solid hydrogen peroxide (HO) in P4<sub>1</sub>2<sub>1</sub>2, (110) biaxial strain, ε = +1.6% by DD-r2SCANH -> calculated minimum direct band gap 10.58 eV